First-principles data

formula, space group, case, theory, work function Φ [eV]
MoW2GeSi5, "Fmm2, orthorhombic", "(010) facet, 6.8 Å thick film", DFT (PBE), 4.3